CH3C(C)CH3_ad → CH3C(C)CH2_ad + H_ad on Al-terminated γ-TiAl (110); r2SCAN+rVV10//rev-vdW-DF2 (remark: the same calculation in rev-vdW-DF2 missed its lab check; the slab's lower magnetic state isn't used); energy barrier for the surface reaction from the adsorbed initial state: 1.23 eV
the reaction SiCl3F* → SiCl3* + F* on Mo/Si-terminated tetragonal MoSi2(110); RPBE//rev-vdW-DF2 (remark: only an estimate, as no saddle converged); energy barrier for the surface reaction from the adsorbed initial state: 0.84 eV; TS energy vs. gas-phase reactant: 0.45 eV